Calculations on CsCa2Cl5 (Cmmm, No. 65) with r²SCAN+rVV10 yield a volume of 30.0 Å³/atom.